Crystal, Space group, System, Functional, Volume [Å³ per atom]
ordered Hf0.6Zr0.4S0.6Se1.4, "P3m1, no. 156", (0001)-plane biaxial strain: +0.75%, rVV10, 25
PbCdSSe, "R3m, no. 160", -, rev-vdW-DF2, 25